Simulation summary

With r2SCAN, we obtain for interstitial O near the interface of SiO2 on 4H-SiC(1-100) (0.1 Å into the amorphous SiO2 from interface 2, bonded to 1 C + 2 Si at charge +2, bonded to 2 Si at charge -2) (remark: one site in one model; the same calculation in HSE06 missed its lab check) a U_eff (q = +1) of 0.84 eV.